First-principles data

Formula & Symmetry & Theory & Electron effective mass [electron masses] \\
\hline
CaWS4 & I41/a & optB88-vdW & 0.85 \\
Cd₄TaNbN₆ & C2 & r2SCAN & 0.47 \\